Computed values

According to time-dependent r2SCAN, Heusler Co2FeSi has a main peak of electron energy loss by TDDFT of 23.1 eV.
At the r2SCAN+DMFT at 600 K with no U on the anions level, MAX-phase Ti2AlN (double counting: following, bands: r2scan, kelvin: 600, wavelength: 5000) shows a paramagnet's gap in DMFT's optics of 0.0 eV, a reflectance at 5000 nm by DMFT of 92 %, an absorption coefficient at 5000 nm by DMFT of 35.8 per μm, a weight of the conductivity under 0.5 eV by DMFT, as a share of the bands' of 96 %, a solar absorptance of a flat surface by DMFT of 46.9 % and a daylight transmittance of a metal's 10 nm film by DMFT of 23 %. Experiment gives Ti2AlN (MAX phase, P63/mmc) a band gap of 0 eV (a metal, no gap).
At the Boltzmann equation in PET-OMat, on a structure that the potential relaxed and DFT didn't level, LaCoN3 (space group C2/m) (temperature: 300) shows a mean width of the phonons, as a share of their frequency, at 300 K by the Boltzmann equation in a learned potential of 8.21 %.
At the r2SCAN+rVV10 level, GaGeSe (space group R-3m) shows a formation energy of -0.44 eV per atom.
According to Boltzmann equation in r2SCAN, SrAlGeF (space group P3m1) (temperature: 300) has a mean lattice thermal conductivity in r2SCAN at 300 K of 4.6 W/(m K), a lattice thermal conductivity in its worst direction at 300 K by the Boltzmann equation in r2SCAN of 4.12 W/(m K), a ratio of the best direction's lattice thermal conductivity to the worst's at 300 K by the Boltzmann equation in r2SCAN of 1.17, a mean width of the phonons, as a share of their frequency, at 300 K by the Boltzmann equation in r2SCAN of 2.49 % and a share of the lattice thermal conductivity that is tunnelling between modes at 300 K by the Boltzmann equation in r2SCAN of 2.09 %.
At the r²SCAN level, the PrFeGe3 (100) surface (space group I4mm, tetragonal) shows a surface energy of 0.97 J/m².
According to r²SCAN, the (001) surface of Sc2RhAl (space group P4/mmm) has a surface energy of 1.53 J/m².
According to r²SCAN, BaN (space group C2/m, monoclinic) has a phonon-limited resistivity at 300 K along the best direction of 43.46 μΩ cm.
At the r²SCAN level, Li2HgGeO4 (space group I-42m, tetragonal) shows a formation energy of -1.68 eV per atom.
According to r2SCAN+rVV10, KYCu2P2 (space group P-3m1, trigonal) has a bulk modulus of 66 GPa.
According to r2SCAN0, AgSbSiO5 (space group Pnna, orthorhombic) has a calculated band gap of 4.84 eV.
According to r²SCAN, the (101) surface of Na2ZnSnS4 (space group I-4) (remark: perhaps lowered by a distortion) has a surface energy of 0.41 J/m².